substrate-free ZrO2 film with a thickness of 4 cation layers, cut parallel to the (101) plane of the polar Pca21 crystal, polar axis along c, clean surfaces | one-shot HSE06 on r²SCAN+rVV10 orbitals and geometries (remark: this method missed its lab check; the k-mesh can miss a band edge) | ionization energy from the bulk VBM at the positive polar surface 6.59 eV | ionisation energy I from bulk E_v at the surface with negative bound charge 7.57 eV
a free-standing (101) film of 8 cation layers cut from polar orthorhombic (Pca21) HfO2, polar axis c, with 1 × (O added as a peroxide) on each face per 36 Å² cell | r²SCAN+rVV10 (remark: not checked against measurements; it may have no barrier to the lower form; only metastable; the k-mesh can miss a band edge) | ionization energy at the positive polar face 4.84 eV | IE of the P⁻ face 7.00 eV | depth of the conduction band minimum below the vacuum level of the positive polar face 2.57 eV | electron affinity (negative polarization face) 4.73 eV | theoretical bandgap energy (counting any surface states) 2.27 eV
substrate-free Hf0.5Zr0.5O2 film with a thickness of 8 cation layers, cut parallel to the (011) plane of the polar Pca21 crystal, polar c axis, alternating Hf and Zr planes, 1×2 supercell, 3 OH⁻ adsorbed on the positive surface and 3 H⁺ on the negative surface per 75 Å² cell | r²SCAN+rVV10 (remark: the same calculation in HSE06 missed its lab check; it may have no barrier to the lower form; sensitive to the arrangement of H; only metastable; the k-mesh can miss a band edge) | ionization energy from the bulk VBM at the positive polar surface 6.84 eV | ionisation energy I from bulk E_v at the surface with negative bound charge 6.76 eV